[DFT (r2SCAN)] SrHf15O31 (P1): electronic contribution to the dielectric constant = 4.43, min. optical phonon freq. (Γ point) = 66 1/cm, highest Γ-point phonon frequency including LO–TO splitting = 805 1/cm, average frequency of the IR-active modes = 211 1/cm
[r2SCAN+U] CrB4O6N (F-43m, #216): ΔH_f = -2.39 eV per atom